Computed values

With DFT (PBEsol), we obtain for RbNaF2 in P4/mmm (remark: doubtful: the cell and its end members may not have kept one structure) an E<sub>mix</sub> (ref. NaF and RbF, both Fm-3m) of 138.4 meV/atom.